Computed values

Q: What does DFT-r2SCAN give for boron on the aluminum sublattice at the As-core 90° Shockley partial dislocation in aluminium arsenide (F4̄3m, no. 216) (Burgers vector 1/6⟨112⟩, line along ⟨110⟩, glide plane (111), core structure: glide set, with the double-period reconstruction, one defect per 16.1 Å of line)?
A: The nearest-neighbour distance of B in the bulk, charge state 0 is 2.17 Å, the Löwdin charge of B in the bulk, charge state 0 is -0.33 e and the ΔV_rel (bulk, q = 0) is -20.9 Å³.

Q: What does DFT-PBEsol give for interstitial boron at the prism-plane ⟨a⟩-type edge dislocation in titanium (P6₃/mmc, no. 194) (Burgers vector b = 1/3⟨11-20⟩, dislocation line ∥ [0001], glide plane (11̄00), defect spacing along the line 9.2 Å)?
A: The nearest-neighbor distance of B in the bulk is 2.15 Å and the q_Löwdin(B), bulk is -1.05 e.

Task: estimate the DFT-PBEsol result for interstitial boron atom at the 1/2⟨111⟩ screw dislocation in columbium (Im3̄m, no. 229) (Burgers vector b = 1/2⟨111⟩, ξ = ⟨111⟩, linear defect density of 1 per 8.5 Å).
Answer: B nearest-neighbour distance at the dislocation core 2.18 Å, Löwdin Q(B), core site -0.79 e, distance of the lowest-energy site from the dislocation core centre 1.2 Å and percentage excess in Voronoi volume at its preferred site in the pristine core 2.1 %